Computed values

Formula & Symmetry & Functional & Average volume per atom [Å^3/atom] \\
\hline
rhombohedral Pt$_2$Ba$_4$I & R$\bar{3}$m, #166 & r2SCAN+rVV10 & 40.6 \\
rhombohedral Sn$_2$PbBr$_6$ & R$\bar{3}$m, #166 & r2SCAN+rVV10 & 34.2 \\
orthorhombic HgSmCsTe$_3$ & Cmcm, #63 & r2SCAN+rVV10 & 37.3 \\
K2MnBr2Cl2 & Immm & r2SCAN+U+rVV10 & 28.4 \\